Within r2SCAN+rVV10, triclinic ordered ReTe1.5Se0.5 [P-1] is found to have a first-neighbor distance r(Re–Se) of 2.47 Å and a first-neighbor distance r(Re–Te) of 2.59 Å.

Within r2SCAN, orthorhombic Ca3Ag2Ga2 [Pbcm] is found to have a first-neighbor distance r(Ag–Ga) of 2.64 Å, a first-neighbor distance r(Ca–Ag) of 3.10 Å and a first-neighbor distance r(Ca–Ga) of 3.12 Å.

rhombohedral EuVF6 [R-3] was studied in r2SCAN+U, where its first-neighbor distance r(V–F) equals 1.91 Å and its first-neighbor distance r(Eu–F) equals 2.29 Å.

monoclinic BaBiO2(NO3) [Cm] was studied in r2SCAN, where its first-neighbor distance r(N–O) equals 1.25 Å, its first-neighbor distance r(Bi–O) equals 2.19 Å and its first-neighbor distance r(Ba–O) equals 2.65 Å.

Within r2SCAN, monoclinic YCuAg [C2/m] is found to have a shortest Cu–Cu distance of 2.44 Å, a first-neighbor distance r(Cu–Ag) of 2.63 Å and a first-neighbor distance r(Y–Cu) of 2.89 Å.

tetragonal ScHfRu2 [P4/mmm] was studied in r2SCAN, where its first-neighbor distance r(Hf–Ru) equals 2.78 Å and its first-neighbor distance r(Sc–Ru) equals 2.78 Å.

Within r2SCAN, LaCu3Zn2 [P6/mmm] is found to have a first-neighbor distance r(Cu–Zn) of 2.53 Å and a first-neighbor distance r(La–Zn) of 3.08 Å.

Within r2SCAN, tetragonal ZrTiCu [P4/mmm] is found to have a first-neighbor distance r(Ti–Cu) of 2.69 Å and a first-neighbor distance r(Zr–Cu) of 2.85 Å.